With r²SCAN+rVV10, we obtain for the (201) facet of tetragonal Zr₂TaGe₂ (zirconium tantalum germanide) (P4/mbm) a γ_surf of 2.24 J m⁻².
With band alignment in G0W0 (on r²SCAN's bands), we obtain for the (010) facet of orthorhombic Cs₂NaAlP₂ (cesium sodium aluminum phosphide) (Ibam) an IP (G0W0) of 2.28 eV and an electron affinity χ at the G_0W_0 level of -0.42 eV.